Calculated properties

According to transition-state theory on HSE06-D3(BJ)//r²SCAN+rVV10 with a CCSD(T) cluster correction, the reaction N-SiMe(NMe2)2* + NH3 → N-SiMe(NH2)(NMe2)* + HNMe2 (co-reactant's ligand exchange; following N-H* + SiMe(NMe2)3 → N-SiMe(NMe2)2* + HNMe2; the grafted Si is bonded to one NH of the surface) on β-Si3N4(0001) (NH2: 6.0/nm², NH: 6.0/nm²) (cell area 1.50 nm²) (remark: r2SCAN+rVV10 missed its lab check on barriers) has a log10 of the rate of crossing the barrier in s⁻¹ (from the gas at 1 Torr, per free site, 100 °C) of -17.3, a log10 of the rate of crossing the barrier in s⁻¹ (from the gas at 1 Torr, per free site, 200 °C) of -13.3, a log10 of the rate of crossing the barrier in s⁻¹ (from the gas at 1 Torr, per free site, 300 °C) of -10.7, a log10 of the rate of crossing the barrier in s⁻¹ (from the gas at 1 Torr, per free site, 400 °C) of -8.8, a log10 of the rate constant of crossing the barrier in s⁻¹ (from the adsorbed state, 100 °C) of -12.2 and a log10 of the rate constant of crossing the barrier in s⁻¹ (from the adsorbed state, 200 °C) of -7.4.

At the r²SCAN level, a Ga atom (bonded to 4 O; 2.99 Å from the defect) at interstitial H (charge +1; as a hydroxyl; nearest metals Ga at 2.3 Å, Ga at 2.6 Å, In at 2.6 Å, In at 3.0 Å and Ga at 3.0 Å) in non-crystalline In–Ga–Zn oxide with [In]:[Ga]:[Zn] = 2:3:1 (remark: not checked against measurements; a learned potential made the glass; without the cell's charged background, about 0.2 eV higher per unit of positive charge; with the core hole its sign may differ) shows an initial-state Ga 1s binding-energy shift (relative to its element's mean in the defect-free film) of 0.08 eV and an initial-state Ga 1s binding-energy shift (relative to the same atom without the defect) of 0.02 eV.

At the PBEsol on HSE06 geometries level, Ti on Hf's site next to interstitial F in monoclinic HfO2 in P21/c (charge -2, spin 1/2, about C1 symmetry, nucleus: Ti with 7 O at 1.97 to 2.39 Å, part of the defect and with the most spin) (remark: transition-metal guests' couplings missed their lab check; the orbital term is left out, and may be large) shows an axial ⁴⁷Ti hyperfine coupling b (A∥ = a + 2b) of 13.6 MHz.

At the ωB97M-V/C-PCM//B3LYP-D4 with no outer waters level, [Cu(H2O)6]²⁺ + C5HF6O2⁻ = [Cu(C5HF6O2)(H2O)4]⁺ + 2 H2O (aqueous) (ligand, in any protonation state: hexafluoroacetylacetonate) (remark: the same calculation in ωB97M-V/SMD missed its lab check) shows a log10 of the binding constant at 25 °C of 11.8.

According to r²SCAN, an O atom (bonded to 3 Ga; 3.75 Å from the defect) at an O vacancy holding two H (charge 0; as two H on metals; the missing O was bonded to 3 Ga; nearest metals Ga at 1.7 Å, Ga at 1.9 Å, Ga at 2.0 Å, Ga at 3.2 Å and Zn at 3.2 Å) in Ga-Zn-O in the amorphous phase (Ga:Zn at. ratio 5:1) (remark: not checked against measurements; a learned potential made the glass; includes a lasting rearrangement of the glass; with the core hole its sign may differ) has an initial-state O 1s binding-energy shift (relative to its element's mean in the defect-free film) of 0.49 eV and an initial-state O 1s binding-energy shift (relative to the same atom without the defect) of 0.64 eV.

According to r²SCAN+rVV10, the reaction Sn-O + CH3OH → Sn-OCH3 + H-O of one molecule with one Sn-O bond in amorphous SnO2 (at one 2.09 Å bond picked for a low product, with the attacked Sn bonded to 6 O, and the leaving O to 3 Sn at angles of 106° and 124° to the bond) (remark: a learned potential made the glass; a higher saddle may lie on the way) has a zero-point correction to the transition-state energy (relative to the free gas and the empty glass) of 0.12 eV.

According to GGA-PBEsol, the band of the O-H stretch of weakly hydrogen-bonded OH bonded to Si (one mode per cell) at the reacting site before the step O-H* + (O)2Hf(C5H5)(NMe2)* → (O)3Hf(C5H5)* + HNMe2 (earlier: HfCp(NMe2)3 binds at O-H and loses NMe2 as HNMe2, then the grafted group loses NMe2 as HNMe2 to another O-H) on amorphous SiO2 with 4.1 OH per nm² (1.5 nm² cell) (remark: such values missed their lab check in r2SCAN+rVV10; one small patch, and a learned potential made the glass) has a harmonic wavenumber of 3632 cm-1.

According to rev-vdW-DF2, CH3OH* → CH3O* + H* on acac-precovered Ru(10-15) (1.8 acac/nm²) (1.69 nm² cell, acac: acetylacetonate) (remark: this method missed its lab check on clean surfaces' barriers; the barrier may be too high, as the path starts above the reactants' lowest state) has an activation barrier from the adsorbed reactant of 1.24 eV and a reverse activation barrier from the separately adsorbed products of 1.82 eV.

At the B2GP-PLYP-D3(BJ)//ωB97X-D3(BJ) level, the gas-phase dissociative electron attachment e⁻ + GeMe3(NiPr2) → GeMe2(NiPr2)⁻ + CH3 (remark: not checked against measurements) shows a thermochemical threshold energy at 0 K of 1.90 eV.

According to r²SCAN+rVV10 with HSE06 band edges, Ge on Bi's site in BiSbTe3 in P2/m (an ordered alloy, in the growth that favours it most, with chemical potentials relative to the elements of -0.26 eV for Ge and -0.67 eV for Bi) (remark: an unsure finite-size correction; not checked against measurements) has a formation energy with Fermi level at valence band top (charge -1) of 0.38 eV and a formation energy with Fermi level in mid gap of 0.08 eV.

At the HSE06 level, a Mn_B center in boron nitride in F-43m (N↑ − N↓ equivalent to 4 μB at q = 0 and 5 μB at q = -1) (remark: such barriers missed their lab check, and real ones can be far lower) shows a classical capture barrier from the configuration-coordinate curves (electron capture at charge 0) of 2.02 eV, a Marcus capture barrier (electron capture at charge 0) of 2.44 eV and a Marcus capture barrier (hole capture at charge -1) of 2.34 eV.

According to RPBE//r²SCAN+rVV10, the reaction SiH2Cl2(g) → SiH2Cl* + Cl* (dissociative adsorption) at the two atoms of one dimer (bare Ge and bare Ge) on otherwise H-terminated Ge0.875Sn0.125(001)-(2×1), coherently strained to Ge (−1.9% strain) (2.56 nm² supercell) (remark: not checked against measurements; one random arrangement of the alloy) has an adsorption energy before reaction (negative if bound) of 0.25 eV and a reaction energy (from the separated reactants to the product) of -0.62 eV.

At the r²SCAN+rVV10 level, HfO2:(Y,Mo) in the polar Pca2₁ phase, on 6.25% and 3.12% of cation sites respectively (zero stress, single Hf29Y2MoO64 SQS cell, homogeneous polarization switching with polar and spacer layers interchanged) (remark: not checked against measurements; another path to the same state is lower) shows a switching barrier of 82.9 meV per formula unit.

At the optB86b-vdW on r²SCAN geometries level, Mn migration by the vacancy mechanism in Mo3Al in Pm-3n (on Mo's site, paired with a vacancy of Mo) (remark: not checked against measurements; an upper bound; activation energies built on it missed their lab check) shows a migration barrier (along [010]) of 2.87 eV, a upper bound on the migration barrier (in all three dimensions) of 2.87 eV and a top of the highest hop in which the guest moves (above the lowest guest-vacancy pair) of 2.35 eV.

According to GGA-PBEsol, Pt-doped Cu Σ5 (210)[001] symmetric tilt grain boundary (fcc) (area per solute atom of 0.86 nm²) (remark: the same calculation in r2SCAN missed its lab check) has a segregation energy from a substitutional site in bulk Cu (negative if bound) (most stable site) of -0.33 eV.

At the r²SCAN level, an O atom (bonded to 2 In and 1 Ga; 3.41 Å from the defect) at an O vacancy holding two H (charge +2; as one H on metal and a hydroxyl; the missing O was bonded to 2 In, 1 Ga and 1 Zn; nearest metals Zn at 2.0 Å, In at 2.2 Å, In at 2.3 Å, Ga at 2.5 Å and In at 3.4 Å) in non-crystalline In–Ga–Zn oxide with [In]:[Ga]:[Zn] = 1:2:1 (remark: such values missed their lab check; a learned potential made the glass) shows a quadrupole coupling C_Q of ¹⁷O of 4.81 MHz and a field-gradient asymmetry η of 0.65.

According to ωB97M-V//r²SCAN+rVV10, the reaction Hf* + 4 F* + 2 HI(g) → Hf vacancy + HfF2I2(g) + 2 HF(g) at a top Hf atom (originally bonded to 6 F) on amorphous HfOF2 (a-HfOF2) (1.39 nm² supercell) (remark: r2SCAN+rVV10 missed its lab check on which materials etch; one site of one small amorphous model) has an overall reaction energy per atom removed of 3.72 eV.

At the G0W0@ωB97X-D3(BJ)//ωB97X-D3(BJ) level, gaseous ZnCl(hfac) (name: chloro(hexafluoroacetylacetonato)zinc) shows a binding energy of occupied level 1 (counted from the highest, with levels of like energy grouped) of 10.7 eV.

At the HISS level, nitrogen substituting for oxygen in amorphous gallium zinc oxide with Ga:Zn = 2:1 (3-fold O site, pre-defect distances 1.82/1.95 Å to Ga and 1.98 Å to Zn) (remark: a learned potential made the glass; not checked against measurements, and a related check on crystals missed; a single hole may be bound too weakly; one site in one model) shows an effective correlation energy U of 0.46 eV.

At the HSE06 ΔSCF on r²SCAN+rVV10 geometries level, a C atom (in C5HF6O2; bonded to H and 2 C) of reacted hexafluoroacetylacetone (enol) (split into C5HF6O2 (on Y) and H (on O)) on bixbyite Y2O3 exposing an adsorbate-free (111) plane (θ = 0.52 nm⁻²) (remark: its lab check passed, but had no case like this; other products may be lower; less sure, as electrons probably drifted into a level that the hole pulls down) shows a core-level C 1s binding energy (from the vacuum level of the adsorbate-free surface, calibrated to one measured line) of 290.44 eV.

According to HSE06, ZnO (wurtzite), Na content 16.7% and In content 16.7% of cation sites (0 GPa, Zn32Na8In8O48 quasirandom supercell, single configuration) (remark: this method missed its lab check) has a computed band gap (counting any defect levels) of 1.52 eV.

According to r²SCAN, a recoiling O atom in InGaZnO4 (layered, Ga/Zn-ordered structure, axes b < a < c, bonded to 1 Ga and 3 In, 182-atom cell at 0 K, kicked along [-0.05 1 0.05], 39° from pointing at a bonded neighbour, on a line that passes 0.5 Å from the O atom 3.3 Å ahead, one trajectory after a recoil of 15.7 eV) (remark: not checked against measurements; may depend on the k-points and the cell's size) has an energy stored in the relaxed damage of 6.08 eV.

At the r²SCAN+rVV10 with HSE06 band edges level, a F_i center in AsGeSe in Pnna (under the most favourable growth conditions for the dopant, Δμ_F = -3.22 eV relative to the elemental phase) (remark: a lower state may be missing; not checked against measurements) shows a formation energy with Fermi level at valence band top (charge +3) of 1.09 eV and a formation energy with Fermi level at valence band top (charge +2) of 1.23 eV.

According to r²SCAN with HSE06 band edges, a Sb_Mg center in ordered Mg0.5Zn0.5O in Pmc2_1 (ordered compound, μ_i set to the pure elements) (remark: not checked against measurements) has a formation energy with Fermi level in mid gap of 4.22 eV and a most stable charge with Fermi level in mid gap of 1 e.

At the rev-vdW-DF2 level, the bond-breaking step RhF6* → RhF5* + F* on fluorine-precovered rhodium (111), 9.9 F nm⁻² (supercell area of 1.01 nm²) (remark: this method missed its lab check on clean surfaces' barriers) shows an activation barrier from the adsorbed reactant of 1.31 eV.

At the r²SCAN+rVV10//rev-vdW-DF2 level, the reaction Ir(acac)(CO)2* → Ir(CH3C(O)CHC(CH2)O)(CO)2* + H* on Ir(100) (acac: acetylacetonate) (remark: this method puts whole depositions too far uphill) shows a reaction energy (each species adsorbed separately) of -1.06 eV.

According to transition-state theory on r²SCAN+rVV10, one Xe atom in amorphous SiBCN network in which 8% of the atoms are hydrogen (simulation cell Si28B24N54C8H10) (at one cell's bottleneck, in a ring of 5 Si, 2 B, 2 C and 5 N atoms, centred 1.78 Å from the nearest atom of the undisturbed glass, closest contact Xe to B 2.46 Å) (remark: not checked against measurements; the glass is a bond-switching model; uncertain by an order of magnitude or more; a real film may be far more permeable) has a log10 of the permeability in mol/(m s Pa) (that cell's, dilute gas, 25 °C) of -66.9, a log10 of the permeability in mol/(m s Pa) (that cell's, dilute gas, 200 °C) of -47.6 and a log10 of the permeability in mol/(m s Pa) (that cell's, dilute gas, 400 °C) of -37.8.

According to r²SCAN ΔSCF on HSE06 geometries, a Zr atom (bonded to 6 O at 1.94 to 2.32 Å; 3.5 Å from the defect's centre; 1.3 Å into the amorphous ZrO2 from the interface) at interstitial H (charge +1; 4.6 Å into the amorphous ZrO2 from the interface) in a stack of a-ZrO2/a-SiO2 stack (remark: atoms' shifts narrowly missed their lab check; one small model of the interface) has a core-level Zr 3d binding-energy shift (relative to the same atom without the defect) of 0.24 eV.

At the all-electron r²SCAN ΔSCF on r²SCAN+rVV10 geometries level, a C atom (bonded to H, N and C; one of 2 alike) of gaseous pyridine (free molecule) shows a core-level C 1s binding-energy shift (relative to C bonded to 4 H in gaseous CH4) of 0.48 eV.

At the r²SCAN level, an O atom (bonded to 1 Ga and 2 Zn; to 1 Ga and 3 Zn without the defect; 3.89 Å from the defect) at interstitial H (charge +1; as a hydroxyl; nearest metals Zn at 2.4 Å, In at 2.5 Å, Zn at 2.5 Å, In at 2.6 Å and Zn at 2.7 Å) in non-crystalline In–Ga–Zn oxide with [In]:[Ga]:[Zn] = 1:1:4 (remark: such values missed their lab check; a learned potential made the glass; includes a lasting rearrangement of the glass) shows a quadrupole coupling C_Q of ¹⁷O of 4.14 MHz and a field-gradient asymmetry η of 0.56.

According to LAK with a full core hole on r²SCAN geometries, an O atom (of a hydroxyl; neighbours Zn at 1.96 Å (which has 4 O), Zn at 2.01 Å (4 O), In at 2.28 Å (6 O); H at 0.981 Å; 0.98 Å from the defect) at interstitial H (charge +1; as a hydroxyl; nearest metals Zn at 2.5 Å, Zn at 2.5 Å, Ga at 2.5 Å, In at 2.7 Å and In at 3.2 Å) in amorphous In-Ga-Zn oxide (In:Ga:Zn = 2:1:2) (1 eV broadening, energy scale calibrated to ZnO's measured peak) (remark: such values missed their lab check; a learned potential made the glass) has an onset of the O K-edge absorption (where the cross-section reaches 0.25 Mb) of 533.89 eV, a centroid of the O K-edge absorption (over 528 to 548 eV) of 539.35 eV and a peak energy of the O K-edge absorption (the only peak) of 536.7 eV.

According to RPBE ΔSCF on r²SCAN+rVV10 geometries, a surface Ti atom (bonded to H and 8 Si, and to Si of the adsorbate; level with the adsorbate-free surface's top heavy atom; one of 2 alike) beside reacted SiH3Cl (split into SiH3 (on Si and Ti) and Cl (on Ti)) on clean C54 TiSi2(001) surface (θ = 0.64 nm⁻²) (remark: its lab check passed, but had no case like this; the thin slab distorts; the surface is metastable, as it has a lower form; its calibration, in a metal, may not carry over; other products may be lower) has a core-level Ti 2p3/2 binding energy (from the Fermi level, calibrated to one measured line) of 453.88 eV.